Within r2SCAN, orthorhombic HoMoB4 (Pbam) is found to have an elastic constant C11 of 499 GPa, an elastic constant C12 of 89.1 GPa, an elastic constant C13 of 103 GPa, an elastic constant C22 of 494 GPa, an elastic constant C23 of 112 GPa and an elastic constant C33 of 430 GPa.
tetragonal RbAcF4 (P4/mmm) was studied in r2SCAN, where its energy above the convex hull equals 21 meV atom⁻¹, its cohesive energy equals 5.31 eV atom⁻¹, its ρ equals 5.49 g/cm3 and its energy of formation including the spin-orbit interaction equals -4.011 eV atom⁻¹.
C8H24Cl2N2O (C2/c) was studied in r2SCAN+rVV10, where its calculated direct-gap volume deformation potential aV equals -3.24 eV and its bulk modulus (K) equals 14.0 GPa.
trigonal Ti6Sn2O (P-3m1) was studied in r2SCAN, where its elastic constant C11 equals 188 GPa, its elastic constant C12 equals 134 GPa, its elastic constant C13 equals 76.9 GPa, its elastic constant C33 equals 238 GPa, its elastic constant C44 equals 53.5 GPa and its elastic constant C14 equals -33.0 GPa.
hexagonal Y4Au9Al13 (P-6m2) was studied in r2SCAN (remark: metallic, and in good metals electrons carry most of the heat), where its Pugh's ratio B/G equals 2.68, its speed of longitudinal sound waves equals 4.52 km s⁻¹, its sound velocity vT (shear mode) equals 2.25 km s⁻¹, its average elastic wave velocity vm equals 2.53 km s⁻¹, its Debye temperature equals 284 K and its lower limit of lattice thermal conductivity equals 0.71 W/m-K.
tetragonal TiV2PdN (P4/mmm) was studied in r2SCAN, where its abs(CQ) for V equals 8.69 MHz, its highest pure quadrupole resonance frequency of vanadium equals 1.86 MHz, its Vzz(N) equals 0.56 ×10²¹ V/m², its η of the EFG at N equals 0.57, its abs(CQ) for N equals 0.276 MHz and its highest pure quadrupole resonance frequency of nitrogen equals 0.246 MHz.
Be2Cm2GeO7 (P-421m) was studied in r2SCAN, where its mean Bader charge on beryllium atoms equals 1.76 e, its ⟨q_Bader⟩(Cm) equals 2.17 e, its mean Bader charge on germanium atoms equals 2.48 e and its mean Bader charge on oxygen atoms equals -1.48 e.
trigonal GdAgZnP2 (P3m1) was studied in r2SCAN shifted to the HSE06 gap, where its refractive index n (λ → ∞) equals 3.79, its optical permittivity ε_opt equals 14.4, its n(589 nm) equals 4.99, its static electronic birefringence equals 0.024, its birefringence Δn at 589 nm equals 0.228 and its direct-transition absorption onset at α = 1 × 10⁴ cm⁻¹ equals 1.35 eV.